First-principles data

[r²SCAN ΔSCF on r²SCAN+rVV10 geometries] non-crystalline SiO2 carrying 4.1 OH per nm² of surface, C atom (in C4H12NSi; bonded to 2 H, N and C; one of 2 alike) of the adsorbed product of the step O-H* + SiH2(NEt2)2 → O-SiH2(NEt2)* + HNEt2, coverage 0.69 × 10¹⁴ cm⁻² (remark: not checked against measurements; one small patch, and a learned potential made the glass; the surface is metastable, as it has a lower form; the product may have lower forms): ΔE_B(C 1s) relative to gas-phase bis(diethylamino)silane (C bonded to 2 H, N and C) = -0.02 eV